First-principles data

| Crystal | Symmetry | Case | Functional | Remark | Result | lab value |
|---|---|---|---|---|---|---|
| Au8InSn2 | C2/m | (100) surface, 14.7 Å film | hybrid DFT (HSE06) | doubtful | electronic density of states near the Fermi level (within about 0.2 eV) 0.316 states/eV per atom | - |
| ordered Zr0.5Ti0.5Pd(110) | #123 | d_slab = 6.5 Å | DFT (LDA) | doubtful: it includes the strain energy of another functional's geometry | specific surface energy 1.94 J/m² | - |
| SrCuGe | P4/nmm | neutral Ge interstitial, 24-atom cell, from the pure elements | DFT (LDA) | doubtful: it includes the strain energy of another functional's geometry | defect formation energy 0.80 eV | - |
| Hf3SSe2Te3 | R3 | - | HSE06+D3(BJ) | doubtful: it includes the strain energy of another functional's geometry | ΔH_f -1.29 eV atom⁻¹ | - |
| Pt3Pd7 | P-1 | Cu substituting for Pd (site 1 of 4), 1 in 21 | DFT (r2SCAN) | - | electronic density of states near the Fermi level (within about 0.4 eV) 1.512 states/eV per atom | - |
| Y3NiAl3Ge2 | P-62m | (10-10) surface, 11.9 Å film | r2SCAN+rVV10 | - | electronic density of states near the Fermi level (within about 0.2 eV) 0.291 states/eV per atom | - |
| TiVGe | #129 | - | DFT-PBEsol | - | electronic density of states near the Fermi level (within about 0.2 eV) 0.572 states/eV per atom | - |
| MoNi2Zn | - | (110) slab, thickness: approx. 7 Å | DFT-PBEsol | - | lattice constant a 3.707 Å; unit-cell edge length b 7.044 Å; average distance from each atom to its closest neighbor 2.469 Å; separation of the outermost nuclei along the surface normal 5.832 Å | - |
| In5N2AsSb2(010) | #8 | d_slab = 6.0 Å | hybrid DFT (HSE06) | - | calculated minimum vertical band gap 0.964 eV | - |
| Sc5Si3 | #193 | bismuth on the scandium site (8-fold site), with 5% bismuth | TM | - | electronic density of states near the Fermi level (within about 0.4 eV) 0.667 states/eV per atom | - |
| CaSc4Zn5 | P4/mmm | (110) surface, 9.5 Å film | BEEF-vdW | - | E_vac − E_F 3.78 eV | - |
| MnFe2Ga(100) | #71 | d_slab = 8.8 Å | DFT-PBEsol | - | electronic density of states near the Fermi level (within about 0.2 eV) 0.940 states/eV per atom; electron spin polarization in an energy window around E_F 17.73 %; maximum local spin moment 3.727 Bohr magnetons | - |
| SrMg2AuGa | #107 | silver on the magnesium site, site fraction 1/10 | DFT (r2SCAN) | - | energy of substitution 0.26 eV | - |
| ramsdellite TiO2 | - | - | r2SCAN+rVV10 | - | calculated maximum gap around the Fermi energy 2.985 eV; calculated energy of the lowest unoccupied state relative to the highest occupied state 2.985 eV | TiO2 (TiO2(B)): band gap 3.0 eV (n-type) |
| ordered Zr2CSi0.5Sn0.5 | #187 | neutral silicon-on-carbon antisite, cell size N_atoms = 32 | DFT-PBEsol | - | electronic density of states near the Fermi level (within about 0.4 eV) 0.356 states/eV per atom | - |
| Mn3Fe4Co2Ni | Pmmm | (110) surface, 4.0 Å film | hybrid DFT (HSE06) | - | net magnetization 2.84 μB per atom | - |